r²SCAN run on Pd₆Pt₂Sn [C2/m, No. 12] finished: formation energy from the elements = -0.23 eV atom⁻¹
r²SCAN run on C₂PTi₃ [P6₃/mmc, No. 194] finished: formation energy from the elements = -1.09 eV atom⁻¹
r²SCAN run on Hf₄N₂Si [Cmcm, No. 63] finished: formation energy from the elements = -1.35 eV atom⁻¹
r²SCAN run on Tl2Cu2CrSe4 [C2/m] finished: formation energy from the elements = -0.48 eV atom⁻¹